First-principles data

Mo₆PtAl (space group Pm-3), [111] axis strained by +2.25%, remaining dimensions unchanged; MACE-MPA-0 (machine-learned potential); E_strain: 8.290 meV atom⁻¹; uniaxial normal stress (compression negative): 7.320 GPa